InCu₇ (Fm-3m, #225) by HSE06 => E_f 0.0 eV/atom
IrSr₃O₆ (Fm-3m, #225) by r2SCAN => magnetic moment per atom 0.3 μB/atom
Co₆PtIrSi₄ (Pm, #6), biaxially strained by +0.5% in the (001) plane by PBEsol+DMFT => long-time d-shell moment in the paramagnet (maximum over sites) 0.388 Bohr magnetons, maximum instantaneous local moment of a d shell 1.425 Bohr magnetons, quasiparticle mass renormalization 1.554
Ti2I3Br3 (Amm2) by vdW-DF3-opt1 (remark: doubtful: it includes the strain energy of another functional's geometry) => E_f -1.4 eV/atom
CrTiHf₂N₄ (Pmm2, #25), biaxially strained by -1.6% in the (100) plane by PBEsol => distance from N to its farthest first-shell neighbor 2.243 Å, ε_⊥ (normal to the (100) plane) 0.999 %
Sr₂SiCN₄ (C2/m, #12), biaxially strained by -1.6% in the (001) plane by PBEsol => conduction-band effective mass 0.56 m_0
In₄Pd (I4₁/a, #88) by PBEsol => E_f -0.2 eV/atom
Cu₃V (P6₃/mmc, #194) by r2SCAN (remark: not the ground state) => magnetic moment per atom 0.6 μB/atom